When Mn(CO3)(O2) (P1) is calculated with r2SCAN+U+rVV10, the hole mass within layers is 1.6 m_e, the hole density of states mass is 3.3 m_e, the effective density of valence states at 300 K is 1.5e+20 per cm³, the distance to the next valence band of its spin is 0.49 eV and the distance to the valence top of the other spin is 1.07 eV.